crystal & symmetry & system & method & remark & defect contribution to the mean phonon scattering rate at 2 THz [ns⁻¹] & defect contribution to the mean phonon scattering rate at 3 THz [ns⁻¹] & defect contribution to the mean phonon scattering rate at 4 THz [ns⁻¹] & defect contribution to the mean phonon scattering rate at 6 THz [ns⁻¹] & defect contribution to the mean phonon scattering rate at 8 THz [ns⁻¹] & defect contribution to the mean phonon scattering rate at 12 THz [ns⁻¹] \\
\hline
4H-SiC & P63mc & Ag on Si's site, 4H polytype, hexagonal (h) Si site, charge -1, 2 unpaired electrons, no free-carrier scattering, 1e20 defects/cm³ & r2SCAN + T-matrix and Boltzmann transport & this method missed its lab check on dopants that give free carriers; the defect's scattering is probably a little low; leaves out scattering by the defect's spin or reorientation; rough, as its electronic state depends on the k-points; the force constants are rough; sensitive to a small gap between the defect's levels & 5.3 & 310 & 440 & 200 & 170 & 150 \\